With PBE, we obtain for a sheet of SnO (in-plane strain: +1%, biaxial) an ionization energy of 5.40 eV.

Calculations on a sheet of InTe (constrained to the InSe lattice) with HSE06@PBE yield an ionization energy of 5.12 eV.

With PBEsol, we obtain for a sheet of HfZrS<sub>4</sub> an ionization energy of 6.34 eV.

Calculations on a sheet of BiVBr<sub>6</sub> (uniaxial strain ε<sub>xx</sub> = +2%, x ∥ shortest lattice vector) with PBEsol yield an ionization energy of 5.53 eV.